Simulation summary

Within r2SCAN+rVV10, KGaF3 in P-3m1 is found to have a magnetic moment of 0.0 μB per atom.

NS2O2 in Cm was studied in r2SCAN+D4, where its magnetic moment equals 0.0 μB per atom.

TiCuSiP in P4/nmm was studied in r2SCAN meta-GGA, where its magnetic moment equals 0.0 μB per atom.

Within r2SCAN+U, monoclinic LiCo2O3 in C2/m is found to have a magnetic moment of 0.0 μB per atom.

tetragonal HBO in I4_1md was studied in r2SCAN meta-GGA, where its magnetic moment equals 0.0 μB per atom.

Within DFT (PBEsol), Cr5Ga3 in I4/mcm is found to have a magnetic moment of 0.0 μB per atom.

Within r2SCAN meta-GGA, tetragonal MnRuRhP in P4/nmm is found to have a magnetic moment of 1.2 μB per atom.

Nowotny–Juza LiMgAs was studied in r2SCANh, where its magnetic moment equals 0.0 μB per atom.

monoclinic CaC2O5 in Cc was studied in r2SCAN meta-GGA, where its magnetic moment equals 0.0 μB per atom.

Within DFT (PBE), Tl2VI4 in Pbam is found to have a magnetic moment of 0.4 μB per atom.

delafossite LuAgO2 was studied in r2SCAN+rVV10, where its magnetic moment equals 0.0 μB per atom.

MgBeH4 in I41/amd was studied in r2SCAN meta-GGA, where its magnetic moment equals 0.0 μB per atom.

roquesite (CuInS2) was studied in r2SCANh, where its magnetic moment equals 0.0 μB per atom.

Within r2SCAN+U, BaCo2F6 in Fm-3m is found to have a magnetic moment of 0.0 μB per atom.

Within DFT (PBE), hexagonal CoB2 in P6/mmm is found to have a magnetic moment of 0.0 μB per atom.

AgGa3Te5 in P1 was studied in HSE06 hybrid DFT, where its magnetic moment equals 0.0 μB per atom.

monoclinic AgAsSeS in Cc was studied in r2SCAN meta-GGA, where its magnetic moment equals 0.0 μB per atom.

orthorhombic BaGa2Ge2 in Cmcm was studied in r2SCAN meta-GGA, where its magnetic moment equals 0.0 μB per atom.

tetragonal LaBiAs in P4/nmm was studied in r2SCAN meta-GGA, where its magnetic moment equals 0.0 μB per atom.

Within r2SCAN+rVV10, TaS2Cl2 in C2/m is found to have a magnetic moment of 0.0 μB per atom.

Within r2SCAN meta-GGA, tetragonal SrCaCu2O4 in P4/mmm is found to have a magnetic moment of 0.0 μB per atom.

Within r2SCAN meta-GGA, orthorhombic Ag2MnSnS4 in Pmn2_1 is found to have a magnetic moment of 0.0 μB per atom.

tetragonal AcSI in P4/nmm was studied in r2SCAN meta-GGA, where its magnetic moment equals 0.0 μB per atom.

Within r2SCAN meta-GGA, MnBe2 in P63/mmc is found to have a magnetic moment of 0.0 μB per atom.

Within r2SCAN+U, Ba2Co2O5 in Cc is found to have a magnetic moment of 0.0 μB per atom.

Within r2SCAN meta-GGA, LaPd2In in Fm-3m is found to have a magnetic moment of 0.0 μB per atom.

Within r2SCAN+rVV10, tetragonal AgBO2 in I-42d is found to have a magnetic moment of 0.0 μB per atom.

Within r2SCAN meta-GGA, tetragonal ThUSb2S2 in P4/nmm (remark: the magnetic order is undecided) is found to have a magnetic moment of 0.5 μB per atom.

orthorhombic K3Ba(C2)(CN)3 in Amm2 was studied in r2SCAN meta-GGA, where its magnetic moment equals 0.0 μB per atom.

cubic PrMgPb6 in Fm-3m was studied in r2SCAN+rVV10 (remark: 4f moments left out), where its magnetic moment equals 0.0 μB per atom.

CdO in P63/mmc was studied in r2SCAN+rVV10, where its magnetic moment equals 0.0 μB per atom.

Within DFT (PBE), Ba3TiTe5 in P63/mcm is found to have a magnetic moment of 0.0 μB per atom.